tetragonal MoSi2(101) grown on α2-Ti3Al(10-10)
functional: r2SCAN+rVV10
W_sep: 4.02 J/m²
minimum interfacial distance: 2.41 Å
work function difference (MoSi2 minus Ti3Al): 1.55 eV